With r2SCAN+rVV10, we obtain for C₁₂H₂₀N₂O₅ (space group P1̄) an electron effective mass m* of 4.60 m_e.